SnGe5SeTe5 in Cm (-1.5% axial strain in the [001] direction) was studied in HSE06, where its theoretical energy gap equals 0.56 eV.
NaLiZnS2 in P3m1 was studied in PET-OMat-S (machine-learned potential), where its mean atomic volume equals 18.7 Å³/atom.
Within GGA-PBEsol, Cd3Mg2S4Se in Imm2 is found to have a hole effective mass mh* harmonically averaged over directions of 0.457 m₀.
Within MACE-MPA-0 (machine-learned potential), BiBa2KO5 in Immm (biaxially strained by -1.5% in the (010) plane) is found to have a strain energy of 4.161 meV atom⁻¹ and a mean biaxial stress (tension positive) of -2.272 GPa.